First-principles data

SrB4S7 (space group Pmn2_1, No. 31), sulfur-site arsenic (AsS) (site 4 of 4), with 3.57% arsenic by PBE => computed widest DOS gap near the Fermi level E_F 1.215 eV, computed ε(lowest unoccupied) − ε(highest occupied) 0.599 eV
Cd5HgSe3Te3 (space group Cm) by PBEsol => shortest interatomic contact 2.623 Å
Si5Ge7N16 (space group P1, No. 1), neutral nitrogen monovacancy (VN) (site 15 of 16), calculated in a cell of 28 atoms by PBE (remark: doubtful) => computed widest DOS gap near the Fermi level E_F 0.793 eV
Pd2TeS3 (space group P21) by optB88-vdW (remark: doubtful: it includes the strain energy of another functional's geometry) => ΔH_f -0.26 eV atom⁻¹